Simulation summary

We ran RPBE on rock-salt SnP (Fm-3m) (remark: not checked against measurements) and found that its Fermi surface area summed over both spins is 32.7 Å⁻², its mean Fermi velocity is 13.6 ×10⁵ m/s and its density of states at the Fermi level is 0.335 states/(eV atom).
We ran RPBE on HfBe2 (P6/mmm) (remark: not checked against measurements; the lattice has imaginary phonons at 295 K in one or more functionals) and found that its Fermi surface area summed over both spins is 33.1 Å⁻², its mean Fermi velocity is 5.19 ×10⁵ m/s and its density of states at the Fermi level is 0.544 states/(eV atom).
We ran RPBE on D019 MoIr₃ (remark: not checked against measurements) and found that its Fermi surface area summed over both spins is 32.7 Å⁻², its mean Fermi velocity is 5.34 ×10⁵ m/s and its density of states at the Fermi level is 0.622 states/(eV atom).
We ran RPBE on TiPt8 (I4/mmm) (remark: not checked against measurements) and found that its Fermi surface area summed over both spins is 39.6 Å⁻², its mean Fermi velocity is 4.98 ×10⁵ m/s and its density of states at the Fermi level is 1.08 states/(eV atom).
We ran TASK on half-Heusler MgPdSb (remark: not checked against measurements) and found that its Fermi surface area summed over both spins is 26.7 Å⁻², its mean Fermi velocity is 9.65 ×10⁵ m/s and its density of states at the Fermi level is 0.382 states/(eV atom).
When Cu3Au-type ScIr₃ is calculated with HSE06 (remark: not checked against measurements), the Fermi surface area summed over both spins is 42.2 Å⁻², the mean Fermi velocity is 6.69 ×10⁵ m/s and the density of states at the Fermi level is 0.779 states/(eV atom).
We ran r²SCAN + SOC on Ti₂PbC MAX phase (remark: not checked against measurements) and found that its Fermi surface area summed over both spins is 22.7 Å⁻², its mean Fermi velocity is 4.91 ×10⁵ m/s and its density of states at the Fermi level is 0.523 states/(eV atom).
We ran LAK on CuAu-type LiBi (remark: not checked against measurements) and found that its Fermi surface area summed over both spins is 30.5 Å⁻², its mean Fermi velocity is 15.9 ×10⁵ m/s and its density of states at the Fermi level is 0.303 states/(eV atom).
We ran r²SCAN + SOC on ZrBe₂ (P6/mmm, hexagonal) (remark: not checked against measurements; the lattice has imaginary phonons at 295 K in one or more functionals) and found that its Fermi surface area summed over both spins is 31.3 Å⁻², its mean Fermi velocity is 4.86 ×10⁵ m/s and its density of states at the Fermi level is 0.558 states/(eV atom).
We ran HSE06 on L10 PtZn (P4/mmm, tetragonal) (remark: not checked against measurements) and found that its Fermi surface area summed over both spins is 28.3 Å⁻², its mean Fermi velocity is 14.4 ×10⁵ m/s and its density of states at the Fermi level is 0.184 states/(eV atom).
We ran PBEsol on D022 Al₃Nb (I4/mmm, tetragonal) (Al3Ti-type structure) (remark: not checked against measurements) and found that its Fermi surface area summed over both spins is 4.34 Å⁻², its mean Fermi velocity is 4.18 ×10⁵ m/s and its density of states at the Fermi level is 0.153 states/(eV atom).
When SrCu₂Ga (R-3m, rhombohedral) is calculated with r2SCAN (remark: not checked against measurements), the Fermi surface area summed over both spins is 24.9 Å⁻², the mean Fermi velocity is 8.64 ×10⁵ m/s and the density of states at the Fermi level is 0.472 states/(eV atom).
We ran LAK on Mg2Rh (I4/mmm) (remark: not checked against measurements) and found that its Fermi surface area summed over both spins is 23.1 Å⁻², its mean Fermi velocity is 8.44 ×10⁵ m/s and its density of states at the Fermi level is 0.295 states/(eV atom).
We ran RPBE on bcc Li (remark: not checked against measurements) and found that its Fermi surface area summed over both spins is 31.6 Å⁻², its mean Fermi velocity is 8.75 ×10⁵ m/s and its density of states at the Fermi level is 0.474 states/(eV atom).
When LiRhIn₂ (Fm-3m, cubic) is calculated with PBEsol (remark: not checked against measurements), the Fermi surface area summed over both spins is 32.6 Å⁻², the mean Fermi velocity is 9.43 ×10⁵ m/s and the density of states at the Fermi level is 0.365 states/(eV atom).
We ran LAK on Mg (I4/mmm, tetragonal) (remark: not checked against measurements; the lattice has imaginary phonons at 295 K in one or more functionals) and found that its Fermi surface area summed over both spins is 37.1 Å⁻², its mean Fermi velocity is 13.1 ×10⁵ m/s and its density of states at the Fermi level is 0.417 states/(eV atom).
We ran LAK on ZrSi2-type HfSi₂ (remark: not checked against measurements) and found that its Fermi surface area summed over both spins is 14.1 Å⁻², its mean Fermi velocity is 7.31 ×10⁵ m/s and its density of states at the Fermi level is 0.213 states/(eV atom).
When D022 Al3V (I4/mmm) (D022 structure) is calculated with RPBE (remark: not checked against measurements), the Fermi surface area summed over both spins is 4.02 Å⁻², the mean Fermi velocity is 2.43 ×10⁵ m/s and the density of states at the Fermi level is 0.249 states/(eV atom).
When A15 Mo₃Ir is calculated with LAK (remark: not checked against measurements; the lattice has imaginary phonons at 295 K in one or more functionals), the Fermi surface area summed over both spins is 30.3 Å⁻², the mean Fermi velocity is 3.69 ×10⁵ m/s and the density of states at the Fermi level is 0.927 states/(eV atom).
When MgNi2Sn (Fm-3m) is calculated with r2SCAN (remark: not checked against measurements), the Fermi surface area summed over both spins is 37.2 Å⁻², the mean Fermi velocity is 7.16 ×10⁵ m/s and the density of states at the Fermi level is 0.472 states/(eV atom).
When Ru₂Si (Pnma, orthorhombic) is calculated with r2SCAN (remark: not checked against measurements), the Fermi surface area summed over both spins is 24.7 Å⁻², the mean Fermi velocity is 3.36 ×10⁵ m/s and the density of states at the Fermi level is 0.720 states/(eV atom).
We ran LAK on LuPt₂Si₂ (I4/mmm, tetragonal) (remark: not checked against measurements; the lattice has imaginary phonons at 295 K in one or more functionals) and found that its Fermi surface area summed over both spins is 27.0 Å⁻², its mean Fermi velocity is 6.16 ×10⁵ m/s and its density of states at the Fermi level is 0.510 states/(eV atom).
We ran RPBE on SrAg₂Si₂ (I4/mmm, tetragonal) (remark: not checked against measurements) and found that its Fermi surface area summed over both spins is 19.3 Å⁻², its mean Fermi velocity is 8.49 ×10⁵ m/s and its density of states at the Fermi level is 0.302 states/(eV atom).
When CaRh₂Ge₂ (I4/mmm, tetragonal) is calculated with r²SCAN + SOC (remark: not checked against measurements), the Fermi surface area summed over both spins is 16.6 Å⁻², the mean Fermi velocity is 7.09 ×10⁵ m/s and the density of states at the Fermi level is 0.273 states/(eV atom).